Calculations on the reaction HfCl4 → HfCl3* + Cl* at a full inhibitor layer of (dimethylamino)trimethylsilane (bound by SiMe3(NMe2) → SiC3H9* + C2H6N*; 1.1 per nm²), less one molecule per cell, on Ru(0001), with a quarter layer of O in hcp hollows (2×2) (1.76 nm² cell) with r2SCAN+rVV10 yield a Bader charge of the reacting Ru atom at the transition state of 0.27 e, a Bader charge of the reacting O atom at the transition state of -1.12 e, a Bader charge of the reacting Hf atom at the transition state of 2.34 e and a Bader charge of the reacting Cl atom at the transition state of -0.54 e.